We ran HISS on V_O near the interface of m-HfO2 (001) over amorphous SiO2 (1.5 Å into monoclinic HfO2 from interface 1, site bonded to 3 Hf) (remark: one site in one model; a lower state of another sort isn't counted; the same calculation in HSE06 missed its lab check) and found that its defect level (+2/+1) measured from the valence band edge of monoclinic HfO2 is 3.93 eV.